First-principles data

compound  symmetry  case  method  remark  substitutional energy [eV]
Mg4Pd3In  P4/mmm  Al substituting for Mg, 1 in 16  LDA  doubtful: it includes the strain energy of another functional's geometry  -0.24